- Mn2FeO4 (space group C2/m): r2SCAN+U ρλ along the worst axis 229 ×10⁻¹⁶ Ω m², spin polarization of the current 100 %
- Sr2Pd3Al4Ge (space group P-4m2): DFT (r2SCAN) mean Bader basin volume V_Bader of Sr 18.4 Å³, mean Bader basin volume V_Bader of Pd 31.2 Å³, mean Bader basin volume V_Bader of Al 11.2 Å³, mean Bader basin volume V_Bader of Ge 27.5 Å³